[HSE06 on r²SCAN geometries] an extra Ni atom in fluorosilicate glass (SiOF) with 7% F, charge +1, mean over cells (remark: not checked against measurements; the glass is a bond-switching model): diffusion barrier for 10 Å of travel starting at the global-minimum site = 0.61 eV
[PBEsol on r²SCAN geometries] amorphous TeO2 with one added Li atom, charge state +1, averaged over cells (remark: not checked against measurements; a learned potential made the glass): diffusion barrier for 10 Å of travel starting at the global-minimum site = 0.84 eV
[r²SCAN+rVV10 on r²SCAN geometries] amorphous Hf2Si2O5N2 with one added Al atom, charge state +1, averaged over cells (remark: not checked against measurements; a learned potential made the glass; a lower path may be missing; charge or spin leaves the guest in some cells): diffusion barrier for 10 Å of travel starting at the global-minimum site = 3.71 eV
[DD-PBE0 on r²SCAN geometries] an extra Mn atom in amorphous Si3N4, charge +1, mean over cells (remark: not checked against measurements; a learned potential made the glass; the guest binds to a flaw of the glass in some cells; a lower path may be missing): diffusion barrier for 10 Å of travel starting at the global-minimum site = 3.58 eV
[r²SCAN+rVV10 on r²SCAN geometries] amorphous MgAl2O4 with one added Mo atom, charge state 0, averaged over cells (remark: not checked against measurements; a learned potential made the glass; charge or spin leaves the guest in some cells; an electronic state is unsure; a lower path may be missing): diffusion barrier for 10 Å of travel starting at the global-minimum site = 3.39 eV
[PBEsol on r²SCAN geometries] extra Ir atom in hydrogenated amorphous silicon carbide (SiC:H) with 42% H, charge state 0, averaged over cells (remark: not checked against measurements; the glass is a bond-switching model; a lower path may be missing; charge or spin leaves the guest in some cells): diffusion barrier for 10 Å of travel starting at the global-minimum site = 3.60 eV
[PBEsol on r²SCAN geometries] amorphous MgSiO3 with one added Co atom, charge state +1, averaged over cells (remark: not checked against measurements; a learned potential made the glass): diffusion barrier for 10 Å of travel starting at the global-minimum site = 1.66 eV
[r²SCAN] amorphous GeO2 with one added Ir atom, charge state 0, averaged over cells (remark: not checked against measurements; a learned potential made the glass): diffusion barrier for 10 Å of travel starting at the global-minimum site = 2.40 eV